{"formula": "TiSe", "sg": "Pnma", "case": "neutral Ti-on-Se antisite, 32-atom cell", "xc": "DFT (PBEsol)", "mean outward shift of the defect site's first shell of neighbours [Å]": 0.033, "largest shift of a host atom [Å]": 0.151}
{"formula": "filled skutterudite LaFe4P12", "case": "neutral Vac_Fe defect, 34-atom supercell, referenced to the pure elements", "xc": "revPBE", "remark": "doubtful: it includes the strain energy of another functional's geometry", "defect formation energy [eV]": 3.63}
{"formula": "Mg3ZnSi2O8", "sg": "P-3m1", "xc": "DFT (PBEsol)", "mean electron mass [electron masses]": 0.38}
{"formula": "(110) In1 Sb1 surface", "case": "9.2 Å thick layer", "xc": "r²SCAN+rVV10", "remark": "doubtful: it includes the strain energy of another functional's geometry", "surface energy [J/m²]": 0.54}
{"formula": "(11-20) CuPt-ordered In0.5Al0.5P surface", "sg": "R3m", "case": "8.1 Å thick layer", "xc": "r²SCAN+SOC", "ionization potential [eV]": 5.79}
{"formula": "ordered Mg0.5Zn0.5O", "sg": "P-4m2", "case": "Ag_Mg defect, sublattice concentration 1/8", "xc": "r2SCAN meta-GGA", "net spin moment of the cell [μB]": 1, "largest spin moment on one atom [μB]": 0.343}
{"formula": "Al1 In2 P1 Sb2", "sg": "P3m1", "case": "neutral Vac_In defect (next to 1 P and 3 Sb), 24-atom supercell, referenced to the pure elements", "xc": "PET-OMat-S (machine-learned potential)", "defect formation energy [eV]": 1.75}
{"formula": "ordered In0.5Al0.5P0.75As0.25", "sg": "Cmm2", "xc": "PBE+D3(BJ)-ATM", "volume [Å³ per atom]": 23.4}
{"formula": "rutile TiO2", "sg": "P42/mnm", "case": "(101) surface, 9.9 Å film", "xc": "DFT (PBEsol)", "surface energy [J/m²]": 1.11, "expt.": "TiO2 (rutile, P42/mnm): mean surface energy = 2.2 J/m² (surface enthalpy)"}
{"formula": "SnP", "sg": "I4mm", "xc": "DFT (PBE)", "energy of formation [eV per atom]": -0.02}
{"formula": "Mo2 Nb1", "sg": "P-3m1", "case": "neutral Vac_Mo defect, 27-atom host supercell", "xc": "DFT (PBEsol)", "density of states within about 0.4 eV of the Fermi level [states/eV per atom]": 0.714}
{"formula": "Ag1 Ba2 Cu2 Na1 O4", "sg": "P-1", "case": "Pb_Cu defect (6-fold site), sublattice concentration 1/6", "xc": "r2SCAN meta-GGA", "net spin moment of the cell [μB]": 1, "largest spin moment on one atom [μB]": 0.069}